Simulation summary

- AlGaAsSb [P3m1]: r2SCAN+D4 formation energy from the elements -0.35 eV per atom
- SnGe [Pmna], +1% uniaxial strain along [010]: HSE06 E$_{strain}$ 0.785 meV atom⁻¹, uniaxial stress (+ tensile, − compressive) 0.849 GPa
- LiNaRb$_2$Se$_2$ [P$\bar{4}$m2]: SevenNet-l3i5 (machine-learned potential) polycrystalline shear modulus in the Voigt-Reuss-Hill approximation 11.14 GPa, Young's modulus E in the Hill approximation 28.17 GPa, elastic constant C$_{11}$ 39.30 GPa, elastic constant C$_{12}$ 8.65 GPa, elastic constant C$_{13}$ 13.79 GPa, elastic constant C$_{33}$ 28.88 GPa
- PtTiZrS$_6$ [P3m1]: r2SCAN+D3(BJ) atomic volume 20.2 A^3/atom
- ZnHg$_3$Se$_4$ [I$\bar{4}$2m]: MACE-MPA-0 (machine-learned potential) atomic volume 29.0 A^3/atom
- YMgTlCl$_6$ [P312]: PBEsol atomic volume 29.5 A^3/atom
- InAg$_4$Au [Pm]: optB88-vdW atomic volume 18.7 A^3/atom
- AuInSb$_2$ [P3m1], on the lattice of InGaSb2: PBEsol D(E) averaged from about 0.2 eV below to about 0.2 eV above E$_F$ 0.844 states/eV per atom, average electron speed at the Fermi level 4.465 10⁵ m/s
- Si$_3$GeO$_8$ [Pmmm]: PET-OMAD-S (machine-learned potential) (remark: without LO-TO splitting) top zone-centre optical mode 902 cm^-1
- ZnTeO$_4$ [P2/c], +3.6% biaxial strain in the (010) plane: r2SCAN computed direct band gap 1.379 eV
- TiNBr [R$\bar{3}$m], on the lattice of ZrNBr: HSE06+D3(BJ) (remark: without LO-TO splitting) top zone-centre optical mode 780 cm^-1
- Mn4S3Te [Cm]: HSE06 (remark: not the ground state) maximum site-projected spin moment 4.604 μ_B